Zr3Ni3Ga8 (C2/m); r2SCAN; resistivity times mean free path along worst axis: 28.1 ×10⁻¹⁶ Ω m²
Ba-Mg-Pt-Ga compound BaMgPt₂Ga₂ (P3̄m1); r2SCAN; resistivity times mean free path along worst axis: 75.2 ×10⁻¹⁶ Ω m²
Sc-Co-Ni-Zn compound Sc₄CoNi₂Zn (R3̄m); r2SCAN; resistivity times mean free path along worst axis: 37.2 ×10⁻¹⁶ Ω m²
strontium platinum antimonide SrPt₂Sb₂ (P4/nmm); r2SCAN; resistivity times mean free path along worst axis: 41.3 ×10⁻¹⁶ Ω m²
Hf-W-Fe compound HfW₂Fe₉ (R3̄m); r2SCAN; resistivity times mean free path along worst axis: 20.1 ×10⁻¹⁶ Ω m²; spin polarisation of current: 17 %
Sc-Ir-Ag compound Sc₄Ir₂Ag (R3̄m); r2SCAN; resistivity times mean free path along worst axis: 14.7 ×10⁻¹⁶ Ω m²
Yb₃SbIBr₂ (P4/mmm); r2SCAN+rVV10; resistivity times mean free path along worst axis: 980 ×10⁻¹⁶ Ω m²
Sm-Co-Ga compound SmCoGa₄ (Cmcm); r2SCAN; resistivity times mean free path along worst axis: 38.6 ×10⁻¹⁶ Ω m²
Ag-Ga-Sn compound Ag₁₄GaSn (Amm2); r2SCAN; resistivity times mean free path along worst axis: 14.1 ×10⁻¹⁶ Ω m²
La2Pt4InSi3 (P-4m2); r2SCAN; resistivity times mean free path along worst axis: 56.2 ×10⁻¹⁶ Ω m²
DyAl3 (R-3m); r2SCAN; resistivity times mean free path along worst axis: 19.4 ×10⁻¹⁶ Ω m²
Zr-Al-Pb compound Zr₅AlPb₂ (I4/mcm); r2SCAN; resistivity times mean free path along worst axis: 32.9 ×10⁻¹⁶ Ω m²; spin polarisation of current: 9 %
cobalt nickel palladium nitride CoNi₂PdN (P4/mmm); r2SCAN; resistivity times mean free path along worst axis: 12.0 ×10⁻¹⁶ Ω m²; spin polarisation of current: 11 %
LaYAg2Bi4 (P4mm); r2SCAN+rVV10; resistivity times mean free path along worst axis: 47.4 ×10⁻¹⁶ Ω m²
hafnium manganese arsenide HfMnAs (Pnma); r2SCAN; resistivity times mean free path along worst axis: 22.0 ×10⁻¹⁶ Ω m²
Tc-Ru compound TcRu (P6̄m2); r2SCAN; resistivity times mean free path along worst axis: 5.39 ×10⁻¹⁶ Ω m²
Mg16CuAl12 (Cm); r2SCAN; resistivity times mean free path along worst axis: 20.2 ×10⁻¹⁶ Ω m²
CoSbTe (Pmn2₁); r2SCAN; resistivity times mean free path along worst axis: 84.5 ×10⁻¹⁶ Ω m²
yttrium palladium sulfide Y₄PdS₃ (Cmmm); r2SCAN; resistivity times mean free path along worst axis: 27.4 ×10⁻¹⁶ Ω m²
Sc-Pt compound Sc₆Pt₅ (Immm); r2SCAN; resistivity times mean free path along worst axis: 34.1 ×10⁻¹⁶ Ω m²
Pt-Cu-Ga compound Pt₆CuGa₂ (P4₂/mnm); r2SCAN; resistivity times mean free path along worst axis: 13.8 ×10⁻¹⁶ Ω m²
Cr-Ni-Al compound Cr₂Ni₉Al (P4/mmm); r2SCAN; resistivity times mean free path along worst axis: 23.8 ×10⁻¹⁶ Ω m²; spin polarisation of current: 19 %
Ta3Mo (P4/nmm); r2SCAN; resistivity times mean free path along worst axis: 11.1 ×10⁻¹⁶ Ω m²
calcium gallium silicide Ca₂Ga₂Si (C2/m); r2SCAN; resistivity times mean free path along worst axis: 137 ×10⁻¹⁶ Ω m²
Sc-Nb-Ru compound Sc₃NbRu₄ (I4/mmm); r2SCAN; resistivity times mean free path along worst axis: 13.3 ×10⁻¹⁶ Ω m²
Mo₂SiP (Imm2); r2SCAN; resistivity times mean free path along worst axis: 20.0 ×10⁻¹⁶ Ω m²
Ta-Ru-Sn compound Ta₄Ru₅Sn (P4/mmm); r2SCAN; resistivity times mean free path along worst axis: 54.8 ×10⁻¹⁶ Ω m²; spin polarisation of current: 31 %
Rh-Pd-Ga compound Rh₃Pd₂Ga₃ (Immm); r2SCAN; resistivity times mean free path along worst axis: 18.3 ×10⁻¹⁶ Ω m²
ScHfRhZn (P4mm); r2SCAN; resistivity times mean free path along worst axis: 15.7 ×10⁻¹⁶ Ω m²
Ca2Au5Ge2 (P4/mmm); r2SCAN; resistivity times mean free path along worst axis: 17.8 ×10⁻¹⁶ Ω m²
Ta₂TeSe₂ (C2/m); r2SCAN+rVV10; resistivity times mean free path along worst axis: 83.1 ×10⁻¹⁶ Ω m²
Ca-Pd-Ga compound CaPdGa₄ (Cmcm); r2SCAN; resistivity times mean free path along worst axis: 18.9 ×10⁻¹⁶ Ω m²